Computed values

Pt₃Au₆ZnHg₂ (Cmm2, #35), -2% equibiaxial strain in (100)
functional: HSEsol
calculated E_gap: 0.00 eV

Rb₃AuCl₂ (Immm, #71)
functional: PBEsol
average volume per atom: 36.8 Å^3/atom